Simulation summary

- KLiCdO₂ (C2/m, No. 12): r2SCAN shifted to the HSE06 gap E_onset (direct absorption, α = 1/μm) 2.84 eV, calculated blueshift of the absorption onset from the bandgap 0.04 eV, E_onset (direct absorption, α = 10/μm) 3.53 eV, coefficient of direct absorption for 589 nm light 0.00 per μm, limiting efficiency of a 0.5-micrometre-thick solar cell based on the direct absorption spectrum 6.3 %
- La3Mg2Ag4 (C2/m): r²SCAN Im ε_inter at ħω = 0.5 eV 95, Im ε_inter at ħω = 0.75 eV 66, Im ε_inter at ħω = 1 eV 45, Im ε_inter at ħω = 1.25 eV 34, Im ε_inter at ħω = 1.5 eV 23, Im ε_inter at ħω = 2 eV 11
- C₅H₆ClN₃O (P2₁/c, No. 14): r2SCAN+rVV10 shifted to the HSE06 gap E_onset (direct absorption, α = 1/μm) 4.45 eV, calculated blueshift of the absorption onset from the bandgap 0.02 eV, E_onset (direct absorption, α = 10/μm) 4.50 eV, coefficient of direct absorption for 589 nm light 0.00 per μm, limiting efficiency of a 0.5-micrometre-thick solar cell based on the direct absorption spectrum 0.0 %
- Ca₂Tc₃O₈ (C2/m, No. 12): r²SCAN ΔHf -2.23 eV atom⁻¹
- KPbBr₃ (potassium lead tribromide) (R3c, No. 161): r2SCAN+rVV10 effective mass of electrons 0.89 m_0
- Ba₅Al₂S₈ (Cmce, No. 64): r2SCAN+rVV10 shortest Al–S bond length 2.23 Å, shortest Ba–S bond length 3.01 Å
- Y3SnC (Pm-3m): r²SCAN elastic constant C11 189 GPa, elastic constant C12 35.7 GPa, elastic constant C44 62.2 GPa
- monazite-type AmPO₄: r²SCAN effective density of states for holes at T = 300 K 7.3e+20 cm^-3, spacing between the uppermost valence band and the next one of like spin 0.00 eV, energy offset to the valence-band maximum of the other spin channel 1.89 eV
- CsNpCl₆ (R3̄m, No. 166): r2SCAN+rVV10 shifted to the HSE06 gap n∞ 1.80, electronic dielectric constant 3.23, real part of the complex refractive index at 589 nm 1.86, birefringence Δn at long wavelengths 0.012, birefringence value (Δn) at λ = 589 nm 0.021, Abbe's number 15
- HfRh5Zn4 (P4/mmm): r²SCAN calculated band gap 0.00 eV
- Ti₄CSb₂ (Pbam, No. 55): r²SCAN volume-normalized absorption cross section of a small nanosphere in water (400–700 nm) 15 μm²/μm³, volume-normalized absorption cross section of a small nanosphere in water (700–1350 nm) 5.7 μm²/μm³
- Ca₃Ag₂Br₈ (C2/m, No. 12): r2SCAN+rVV10 calculated band gap 3.54 eV
- La2Mn2C3 (C2/m): r²SCAN ωp 2.59 eV, rms band velocity at the Fermi level 2.96 ×10⁵ m/s, bulk resistivity × electron mean free path 22.8 ×10⁻¹⁶ Ω m², lowest plasma frequency ωp 1.81 eV, max. plasma freq. 3.38 eV, best-axis ρλ 14.6 ×10⁻¹⁶ Ω m²
- La₂ScTiS₆ (P2₁/c, No. 14): r2SCAN shifted to the HSE06 gap n∞ 2.64, electronic dielectric constant 6.99, real part of the complex refractive index at 589 nm 2.82, birefringence Δn at long wavelengths 0.087, birefringence value (Δn) at λ = 589 nm 0.198, E_onset (direct absorption, α = 1/μm) 1.95 eV
- NaBiIn₄S₈ (R3m, No. 160): r2SCAN+rVV10 mean Bader basin volume V_Bader of Na 9.3 Å³, mean Bader basin volume V_Bader of Bi 21.5 Å³, mean Bader basin volume V_Bader of In 16.7 Å³, mean Bader basin volume V_Bader of S 30.2 Å³
- Co₄Pd₂Pt (Cmmm, No. 65): r²SCAN cell volume per atom 13.0 Å^3/atom